Calculated properties

According to RPBE//r2SCAN+rVV10, the reaction O-SbCl2* + H → O-SbCl* + HCl (ligand's removal by a hydrogen atom; following O-H* + SbCl3 → O-SbCl2* + HCl; the grafted Sb is bonded to one O of the surface) on α-cristobalite SiO2(101) with 4.9 single silanols per nm² (1.63 nm² cell) (remark: not checked against measurements) has an activation barrier (from the adsorbed state) of 0.03 eV, a transition-state energy (relative to the separated reactants) of 0.10 eV, a reverse barrier (from the adsorbed products) of 1.09 eV and an overall barrier (largest rise from any state to a later one, desorption included) of 0.10 eV. According to r2SCAN+rVV10, the etch step I(g) → I (on its neighbour Si and a further Si), with the surface's Si-Si parted (the first reaction of I• near the Si-Si back bond of (*Si)2(*SiH)SiI) on Si(100)-(2×1), with one H on each dimer atom (1.18 nm² cell) (remark: not checked against measurements; the gas has taken charge in one state, which semilocal DFT tends to put too low; without the halogen atom's spin-orbit coupling) has an adsorption energy before reaction (negative if bound) of -0.55 eV. According to r2SCAN+rVV10, one H2O molecule in amorphous-phase SnO$_{2}$ (most stable site in a single supercell, center 1.91 Å from the nearest unperturbed host atom, shortest guest–host distance d(H–O) = 1.34 Å) (remark: not checked against measurements; a learned potential made the glass; for the intact gas, which may also react with the glass) has a solution energy (from the free gas, negative if bound) of -0.86 eV and a zero-point correction to the solution energy of 0.10 eV. At the DD-PBE0 on HSE06 geometries level, the complex formed by a Si-on-Hf substitution and a Nb-on-Hf substitution (SiHf–NbHf) in monoclinic HfO$_{2}$ (P2$_{1}$/c, monoclinic) (charge -1, spin 1, about C1 symmetry, nucleus: Hf with 7 O at 2.04 to 2.26 Å, 3.57 Å from the atom with the most spin) shows a net spin on the atom (in its Voronoi cell) of 0.004 electrons. According to HSE, N_O defect near the interface between amorphous Al$_{2}$O$_{3}$ and the amorphous InGa$_{3}$Zn$_{2}$O$_{8}$ beneath it (4-coordinated site (all Al) in amorphous Al$_{2}$O$_{3}$, 5.2 Å away from interface 1) (remark: one site in one model) has a net spin moment (charge state +2) of 1 μB, a length of the N atom's shortest bond, to O (charge state +2) of 1.340 Å, an intrinsic atomic orbital (IAO) charge of the N atom (charge state +2) of -0.35 e and a largest Hirshfeld spin of one atom, on N (charge state +2) of 0.58 μB. According to LAK on r2SCAN geometries, an O atom (bonded to 1 Ga and 3 Zn; 2.39 Å from the defect) at an O vacancy with one H 2.1 Å away (charge -1; as H on metal; the missing O was bonded to 1 Ga and 3 Zn; the metals nearest to the vacant site are Ga at 1.5 Å, Zn at 1.7 Å, Zn at 1.8 Å, Zn at 2.0 Å and Zn at 3.3 Å) in amorphous In-Ga-Zn oxide (In:Ga:Zn = 1:1:2) (remark: such values missed their lab check; a learned potential made the glass; it may ionize in a larger cell; metals trap two of the electrons, and in HSE06 such forms are almost never as stable as charge +1) has a quadrupole coupling C_Q of ¹⁷O of -2.43 MHz. According to TASK on r2SCAN geometries, the F-43m GaP host with germanium incorporated at 3.12% of the gallium lattice positions (7.7×10²⁰ cm⁻³) (periodically repeated neutral dopants, lattice constants fixed at the undoped r2SCAN values, no SOC) (remark: not checked against measurements; its carriers are neither clearly free nor bound) has a magnetic moment per dopant of 0.48 μB, a magnetic moment on Ge of 0.09 μB and a magnetic moment on Ge's neighbors of 0.14 μB. According to optB86b-vdW on r2SCAN geometries, a Zn-on-Si substitution (ZnSi) in orthorhombic TiSi (Pnma, orthorhombic) (element-rich limits at μ$_{i}$ = μ$_{i}$(pure element) or where a vacancy formation energy reaches zero, other compounds neglected) (remark: not checked against measurements) has a solution energy (Ti-rich, Zn from bulk Zn) of -0.42 eV and a solution energy (Si-rich, Zn from bulk Zn) of 1.13 eV. At the rev-vdW-DF2 level, adsorbed cyclo[CH(SiCl$_{2}$)CHCHCHCH] on TiSi$_{2}$(131) in the C54 structure with Si/Ti termination (lattice axes ordered a < b < c) (remark: some starts fell apart, so it may be short-lived) shows a Si-C bond length within the adsorbate of 1.94 Å and a longest C-C bond length within the adsorbate of 1.57 Å. At the rev-vdW-DF2 level, MoO$_{2}$ overlayer on Mo(111) (A = 1.2 nm²) (remark: not checked against measurements) shows a mean adsorption energy per adsorbate (negative if bound) (0.8 per nm²) of -7.39 eV, a mean adsorption energy per adsorbate (negative if bound) (2.5 per nm²) of -7.55 eV, a mean adsorption energy per adsorbate (negative if bound) (3.3 per nm²) of -7.37 eV, a mean adsorption energy per adsorbate (negative if bound) (5.0 per nm²) of -7.24 eV, a mean adsorption energy per adsorbate (negative if bound) (5.8 per nm²) of -6.91 eV and a mean adsorption energy per adsorbate (negative if bound) (6.7 per nm²) of -6.66 eV. According to HSE06 + transition-state theory with a kT/h prefactor, a silicon dangling bond back-bonded to three silicon atoms near the interface of Al$_{2}$O$_{3}$ with Si(001) (0.9 Å into the Si from interface 1, the upper (001) face of Si against Al2O3, total charge +1, reaction: Si-H → bare Si + H in a nearby bond) (remark: one path at one site in one model; the products have a lower arrangement; this method missed its lab check) has a log10 of the zero-point-corrected reverse rate per second (at 125 °C) of 8.1 and a log10 of the zero-point-corrected reverse rate per second (at 400 °C) of 10.3. According to HSE06 on r2SCAN+rVV10 geometries, GaN in the flat-layer P6_3/mmc-type hexagonal structure (planarity imposed), with Mg on 25% and Mo on 8.33% of cation sites (cell and ions relaxed to zero stress, single Ga$_{32}$Mg$_{12}$Mo$_{4}$N$_{48}$ SQS cell) (remark: not checked against measurements; an electronic state is unsure) has a highest filled level relative to the wurtzite phase's (aligned at the anions) of 0.17 eV and a lowest empty level relative to the wurtzite phase's (aligned at the anions) of -0.43 eV. At the dielectric-dependent range-separated hybrid r2SCAN level, As-for-Se substitution in a freestanding 1T-phase SnSe$_{2}$ monolayer (remark: one charge is never the lowest in HSE06 (negative U); such values missed their lab check) shows a transition level above valence band (0/-1) of 1.23 eV, a transition level below conduction band (0/-1) of 1.13 eV and a transition level relative to the vacuum level (0/-1) of -5.82 eV. At the harmonic transition-state theory on rev-vdW-DF2 level, SiH$_{2}$Cl$_{2}$* → SiHCl$_{2}$* + H*, Ni/Si-terminated NiSi(111), 1.9 Me-amd nm⁻² precoverage (1.54 nm² cell, Me-amd: N,N'-dimethylacetamidinate) (remark: this method missed its lab check on clean surfaces' barriers; the layer rearranges into a higher form than its reference, and a lower one may exist; the barrier may be too high, as the path starts above the reactants' lowest state; the search may have missed a lower arrangement of the layer; the saddle is mainly another motion than the bond's breaking) shows a log10 of the backward rate constant in s⁻¹ (300 °C, per site at unit coverages) of -1.1. At the r²SCAN level, the complex formed by a N-on-O substitution and a N-on-O substitution (NO–NO) in hexagonal La$_{2}$O$_{3}$ (P$\bar{3}$m1, trigonal) (charge +3, at a 4-fold site of O, C2h symmetry, atom: the other of the defect's two N, with 1 N and 4 La as neighbours) shows a single-atom (Einstein) wavenumber (stiffest axis, with all other atoms held) of 1337 cm-1, a single-atom (Einstein) wavenumber (middle axis, with all other atoms held) of 391 cm-1 and a single-atom (Einstein) wavenumber (softest axis, with all other atoms held) of 206 cm-1. According to HSE, the complex formed by a vacant N site and a Li-on-Al substitution (VN–LiAl) in AlN (charge -2, spin 1/2, about Cs symmetry, nucleus: N with 4 Al at 1.88 to 1.90 Å, 1.9 Å from the atom with the most spin) has a principal ¹⁴N hyperfine value (smallest in size) of 15.9 MHz, a principal ¹⁴N hyperfine value (middle in size) of 16.1 MHz, a principal ¹⁴N hyperfine value (largest in size) of 20.5 MHz and a core-polarization part of the isotropic ¹⁴N hyperfine coupling of -1.06 MHz. According to r2SCAN+rVV10//rev-vdW-DF2, the CH$_{2}$CH$_{2}$OH adsorbate on the Ru(0001) slab with a pre-existing adlayer of 1.9 Cp rings/nm² (A = 1.59 nm²) (remark: the same calculation in rev-vdW-DF2 missed its lab check on clean surfaces; the clean surface's cell may differ in width) has a change in adsorption energy from the clean surface (positive if weaker) of 0.17 eV. According to RPBE-D3//r2SCAN+rVV10, MeSH adsorbed on bare monoclinic ZrO2(-111) (undissociated, 0.75 molecules/nm²) (remark: not checked against measurements; at best metastable, as a reacted form is lower in r2SCAN+rVV10) has an adsorption energy (negative if bound) of -0.89 eV. At the HISS level, interstitial-type Ga defect near the boundary of non-crystalline HfO$_{2}$ on non-crystalline In$_{3}$GaZn$_{2}$O$_{8}$ (7.0 Å into the amorphous In3GaZn2O8 from interface 2, bonded to 4 O at charge +3, Fermi level at the VBM of amorphous In3GaZn2O8, against α-Ga) (remark: one site in one model; a hybrid's energy for a metal is a doubtful reference; not checked against measurements) shows a formation energy (charge +3) of -9.01 eV. According to HSE, Si on Ge's site next to interstitial H in diamond-cubic Ge (Fd-3m) (at the measured lattice, charge 0, spin 1/2, about C3v symmetry, nucleus: Ge with 1 H at 1.74 Å and 3 Ge at 2.41 to 2.42 Å, with the most spin) (remark: this charge is never the stable one; probably depends on the cell's size; the isotropic part lacks core polarization) has an isotropic ⁷³Ge hyperfine coupling a of -75.6 MHz and an axial ⁷³Ge hyperfine coupling b (A∥ = a + 2b) of -14.0 MHz. At the binary-encounter-Bethe (BEB) theory on G0W0 levels//ωB97X-D3(BJ) level, gaseous SeO2Cl (name: chlorodioxoselenium) (remark: not checked against measurements) shows an electron-impact ionization rate coefficient (Maxwellian electrons, kT = 2 eV) of 1e-16 m³/s, an electron-impact ionization rate coefficient (Maxwellian electrons, kT = 3 eV) of 1.2e-15 m³/s, an electron-impact ionization rate coefficient (Maxwellian electrons, kT = 5 eV) of 9.4e-15 m³/s and an electron-impact ionization rate coefficient (Maxwellian electrons, kT = 10 eV) of 5.7e-14 m³/s. At the GGA-PBEsol level, Ru_2 on θ-TaN(0001) terminated by 1 ML NH at the next N sites (most stable structure located, not reacted with the substrate) (remark: the same calculation in r2SCAN+rVV10 missed its lab check; the intact adatom is only metastable; rests on an intact structure that is metastable against reacting with the surface; an idealized termination) shows a binding energy per atom against isolated adatoms (positive if bound) of 0.17 eV and an energy to detach one atom as an isolated adatom of 0.34 eV. According to ωB97M-V//r2SCAN+rVV10, O$_{2}$ adsorbed on GaAs(110) with one OH on each top Ga and one H on each top As (undissociated, 0.74 molecules/nm²) (remark: not checked against measurements; the surface is metastable, as it has a lower form; a bond of the surface opens) has an adsorption energy (negative if bound) of -0.69 eV. At the DD-PBE0 on HSE06 geometries level, the complex formed by interstitial H and a Ge-on-Y substitution (H$_\text{i}$–Ge$_\text{Y}$) in cubic Y$_{2}$O$_{3}$ (Ia$\bar{3}$, cubic) (charge -1, spin 1/2, on the Y site with 6 O at a mean 2.28 Å, about C1 symmetry, nucleus: O with 1 Ge at 1.93 Å and 3 Y at 2.24 to 2.41 Å, 1.93 Å from the atom with the most spin) (remark: this charge is never the stable one) shows an isotropic ¹⁷O hyperfine coupling a of -3.52 MHz, an axial ¹⁷O hyperfine coupling b (A∥ = a + 2b) of -7.94 MHz, a quadrupole coupling eQVzz/h of ¹⁷O of -2.71 MHz and a net spin on the atom (in its Voronoi cell) of 0.053 electrons.